| compound | case | functional | remark | O-H distance at the transition state (a bond that the reaction forms) [Å] | scissile O–H bond length in the transition structure [angstrom] | transition-state O-Al bond length, shorter of the two bonds broken [angstrom] | transition-state O-Al bond length, longer of the two bonds broken [angstrom] |
|---|---|---|---|---|---|---|---|
| bare surface of noncrystalline Al<sub>2</sub>O<sub>3</sub> | etch step *OH + *OH → *O + H2O(g) (H2O forming from OH and a neighbouring OH; once the site has reacted with 2 HCl), one O whose initial neighbour distances are H 0.97, Al 1.85, Al 1.88, Al 2.40 Å, with the 0.97 Å bond the one that breaks, in a 1.11 nm² cell | r²SCAN+rVV10 | one patch of a glass that a learned potential made | 0.98 | 2.20 | 1.93 | 2.75 |